Simulation summary

| crystal | case | method | remark | solute contribution to the specific grain boundary resistance [fΩ m²] | specific resistance [fΩ m²] | average reflection probability R [%] | Landauer conductance divided by cross-sectional area [×10¹⁵ S/m²] |
|---|---|---|---|---|---|---|---|
| Ti at the (114)[11̄0] Σ9 STGB of bcc Mo | replacing Mo, 1.19 solute atoms per nm² | r²SCAN + Landauer transport | this method missed its lab check on pure metals' clean boundaries; may not be converged | -0.015 | 0.876 | 51.8 | 0.5918 |
| B at a (101̄3)[12̄10] STGB in hcp Ru | interstitial occupancy, solute areal density of 2.25×10¹⁴ cm⁻² | LAK + Landauer transport | the same calculation in r2SCAN missed its lab check on pure metals' clean boundaries; may not be converged | 0.034 | 0.353 | 38.4 | 1.087 |
| carbon-containing Σ = 3 (112)[11̄0] symmetrical tilt boundary in face-centred cubic Cu | interstitial occupancy, solute areal density of 1.6×10¹⁴ cm⁻² | r²SCAN + Landauer transport | this method missed its lab check on pure metals' clean boundaries; may not be converged | 0.185 | 0.290 | 24.6 | 0.8492 |